Calculated properties

## polar Pca2₁ Hf0.5Zr0.5O2 with cation-site fractions of 6.25% Gd and 6.25% Ta, stress-free, one quasi-random Hf14Zr14Gd2Ta2O64 cell, uniform polarization reversal through the tetragonal structure
r2SCAN results
remark: not checked against measurements
E_reversed − E_initial (dopants fixed in place): -4.8 meV per formula unit
half the switched polarization along c: 50.9 μC/cm²

## Si(001) with an overlayer of SiO2 (model 2), O atom (bonded to 2 Si at 1.59 to 1.62 Å with an angle of 144°; 1.7 Å from the defect's centre; 0.2 Å into the amorphous SiO2 from the interface) at a regular Si-Si bond with added Cl (charge -1; 1.1 Å into the Si from the interface) in a stack
PBEsol ΔSCF on HSE06 geometries results
remark: atoms' shifts narrowly missed their lab check; one small model of the interface; the passivant doesn't stay bonded at the defect
O 1s core-level shift (CLS) referenced to the same atom in the defect-free cell: -0.38 eV
contribution of initial-state effects to the oxygen 1s XPS shift compared with the same atom without the defect: -0.37 eV
final-state relaxation contribution to the O 1s BE shift vs. the same atom with no defect: -0.01 eV

## D022 NbPd3, r2SCAN structure
PBEsol + Boltzmann transport with a constant mean free path results
remark: the same calculation in r2SCAN missed its lab check
ordinary Hall effect (OHE) coefficient in a weak a-axis magnetic field at 295 K (negative for electrons): 0.492 ×10⁻¹⁰ m³/C
initial slope dρ_H/dB of the ordinary Hall resistivity at 295 K for B ∥ c (negative if electron-like): -0.082 ×10⁻¹⁰ m³/C
ordinary Hall coefficient R0 in the weak-field limit at 295 K, averaged over directions (negative for electron-like carriers): 0.300 ×10⁻¹⁰ m³/C

## Ag–Sn pair (neutral atoms, isolated), lowest electronic state found, relative to the separate atoms
scalar-relativistic LDA results
remark: not checked against measurements
interatomic potential at 2.4 Å: -2.416 eV

## tetragonal Hf0.5Zr0.5O2 (P42/nmc) whose cation sites are 6.25% Al and 3.12% Ce and whose O sites are 1.56% vacant for charge compensation, stress-free, one quasi-random Zr15Hf14Al2CeO63 cell
r2SCAN results
remark: not checked against measurements; the tetragonal cell is distorted, and is tetragonal only on average; the cell is held, and may deform if free
mean optical dielectric constant: 4.83

## gas-phase dissociative electron attachment e⁻ + SiMe2(CF3) → SiMe(CF3)⁻ + CH3
r2SCAN-D4//ωB97X-D3(BJ) results
remark: not checked against measurements
thermodynamic threshold (T = 0 K): 1.25 eV

## a-SiO2 with a surface OH coverage of 4.1 per nm², reaction [CH2O3S]H* + RuO4 → [CH2O3S]ORuO2(OH)* at a full inhibitor layer of methanesulfonic acid (bound by MeSO3H + OH* → CH3SO3* + H2O; 3.4 per nm²), less one molecule per cell,, 1.45 nm² cell
rev-vdW-DF2//r2SCAN+rVV10 results
remark: not checked against measurements; an unconfirmed saddle; one patch of a glass that a learned potential made; the slab has a lower form
saddle-point energy relative to the isolated reactants: 0.97 eV
ΔE‡ (from the adsorbed state): 1.45 eV

## near-interface Si vacancy in SiO2/Si0.75Ge0.25(001) with the Si0.75Ge0.25 strained to match Si, 8.9 Å into the Si0.75Ge0.25 from interface 2, at a site bonded to 1 Ge + 3 Si
TASK results
remark: one site in one model; shallow levels aren't counted; a nearby site is lower; a lower state of another sort isn't counted
preferred charge state in the p-type limit (Fermi level at the Si0.75Ge0.25 VBM): 0.00 e
thermodynamically stable charge state at EF = E_CBM in Si0.75Ge0.25: -2 e

## diamond-cubic Ge, O interstitial (O_i), at the measured lattice, charge 0, C1 but nearly C2 symmetry
HSE06 results
O–Ge separation averaged over 2 neighbours of the defect's oxygen atom (64-site supercell, single-k-point sampling): 1.763 Å

## Ir in Fm-3m, cubic, in biaxial tension in (110), equal strains in the plane, free along its normal
r2SCAN results
remark: past the first instability in r2SCAN
average in-plane true stress at 8% biaxial strain: 42.7 GPa
average in-plane true stress at 10% biaxial strain: 47.3 GPa
average in-plane true stress at 12% biaxial strain: 50.1 GPa
average in-plane true stress at 14% biaxial strain: 51.0 GPa
average in-plane true stress at 16% biaxial strain: 50.1 GPa
average in-plane true stress at 18% biaxial strain: 48.1 GPa

## the gas-phase dissociative electron attachment e⁻ + Te(NMe2)2 → Te(NMe2)⁻ + NMe2
PBE0-D3(BJ)//ωB97X-D3(BJ) results
remark: not checked against measurements
thermodynamic threshold (T = 0 K): 0.11 eV

## LaPd2In in P63/mmc, hexagonal, r2SCAN structure
LAK + Boltzmann transport with a constant mean free path results
remark: the same calculation in r2SCAN missed its lab check
Hall carrier density at 295 K from the absolute value of the average Hall coefficient: 2.32 ×10²² cm⁻³
Hall-effect mobility at 295 K per nm of carrier mean free path: 1.95 cm² V⁻¹ s⁻¹

## low-k OSG hydrolysis in water with HF assisting (cluster Si(OSiH3)2(CH3)-OSiH3, Si-O bond broken), 3 further explicit waters, etchant at 1 mol/L, direct path with no adduct
PBE0-D3(BJ)/SMD//B3LYP-D4 results
remark: this method missed its lab check
ΔGRC relative to isolated reactants (T = 25 °C): 30.8 kJ/mol
transition-state free energy relative to infinitely separated reactants at 25 °C (new Si–O bond forms as old Si–O bond breaks, with 5 H transfers): 103.3 kJ/mol
Gibbs free energy of the product complex relative to the separated reactants at 25 °C: 34.4 kJ/mol

## bare Ru(0001) surface, C atom (bonded to 2 F, and to 2 Ru of the surface) of intact adsorbed CF2, coverage 0.99 per nm²
r2SCAN ΔSCF on r2SCAN+rVV10 geometries results
remark: not checked against measurements
C 1s binding energy shift relative to C bonded to 2 F in gas-phase CF2, with the work function of the adsorbate-free surface added: -6.64 eV
initial-state contribution to ΔCEBE(C 1s) w.r.t. C bonded to 2 F in an isolated CF2 molecule, with the work function φ of the adsorbate-free slab added: -0.75 eV
relaxation contribution to the C 1s chemical shift relative to C bonded to 2 F in the free CF2 molecule, after addition of the adsorbate-free substrate's work function: -5.89 eV

## an antiparallel bilayer of PtSe2 sliding from AbC AcB to AbC BaC stacking, under a vertical pressure of 8 GPa, sites lettered from the bottom, anions in capitals
rev-vdW-DF2 results
remark: the same calculation in r2SCAN+rVV10 missed its lab check; sensitive to the choice of valence shells
Frenkel–Kontorova soliton width for a shear wall: 1.50 nm

## first intermediate in the aqueous cleavage of the Si-O bond of Si(OH)2F-OSiH3 (a cluster model of SiO2) by acetic acid, 3 further explicit waters, etchant at 1 mol/L, associative path; at this point: adduct
B3LYP-D4/C-PCM results
r(Si–O_leaving): 1.653 Å

## dissociation of HfF3(NH3) into HfF2(NH3) and F in the gas phase
PBE0-D3(BJ)//ωB97X-D3(BJ) results
remark: not checked against measurements; the spin-orbit correction may lower a closed shell slightly too much
D_0: 6.70 eV

## gas-phase ion-pair dissociation e⁻ + WSCl3 → WSCl2⁺ + Cl⁻ + e⁻
r2SCAN-D4//ωB97X-D3(BJ) results
remark: not checked against measurements
thermodynamic threshold (T = 0 K): 8.55 eV

## one Ag atom on free-standing pristine monolayer 1H-TaS2
RPBE on rev-vdW-DF2 geometries results
remark: not checked against measurements
energy barrier for passing through the monolayer from the landing site: 4.26 eV

## a 4-atom Cu cluster on bare wurtzite ZnO(10-10), unreacted with the surface
r2SCAN+rVV10 results
remark: this method missed its lab check; the flat form isn't level
energy of the heaped or upright form less the flat-lying form: 0.55 eV

## cassiterite (SnO2), rhenium atom occupying a tin lattice site, charge +3, atom: O with 1 Re at 1.88 Å and 2 Sn at 2.23 Å, 1.9 Å from the defect
r2SCAN ΔSCF results
remark: such values missed their lab check
initial-state component of the oxygen 1s XPS chemical shift, referenced to the defect-free host: 2.40 eV

## amorphous oxide with a metal composition of In:Ga:Zn = 2:1:2, In atom (bonded to 5 O; to 6 O without the defect; 2.54 Å from the defect) at an O vacancy (charge +2; the missing O was bonded to 3 In; nearest metals In at 2.5 Å, In at 2.5 Å, In at 2.5 Å, In at 3.3 Å and Zn at 3.4 Å)
r2SCAN results
remark: such values missed their lab check, which had only other elements; a learned potential made the glass; includes a lasting rearrangement of the glass; the sign means little, as η is near 1
¹¹⁵In quadrupolar coupling constant C_Q: -298 MHz
quadrupolar asymmetry parameter ηQ: 0.99

## oxygen vacancy (V_O) in amorphous indium gallium zinc oxide with In:Ga:Zn = 10:1:1, mean over sites
DD-PBE0 + transition-state theory with r2SCAN prefactors results
remark: a learned potential made the glass; not checked against measurements; only 11 of 28 sites gave a value; in r2SCAN it would probably ionise first at most sites; a larger cell would probably lower r2SCAN's barrier at most sites
log10 of the vacancy hop rate (s⁻¹), lowest-barrier hop, charge state 0, 100 °C: -13.1
log10 of the vacancy hop rate (s⁻¹), lowest-barrier hop, charge state 0, 250 °C: -5.4
log10 of the vacancy hop rate (s⁻¹), lowest-barrier hop, charge state 0, 400 °C: -1.1

## cubic GaAs, As–N defect pair (AsGa–NAs), charge 0, atom: Ga with 1 N at 1.93 Å and 3 As at 2.46 to 2.53 Å, 1.9 Å from the defect
r2SCAN results
ground-state Bader charge of Ga: 0.94 e
Bader charge difference Δq of Ga (defective minus pristine crystal): 0.27 e